Cu₄AlGa₃Se₂Te₆ in P1 | DFT (PBEsol) | energy of mixing ΔE_mix (reference states: Cu₂Ga₂SeTe₃ and Cu₂Al₂SeTe₃, both in space group Cm): 0.703 meV per atom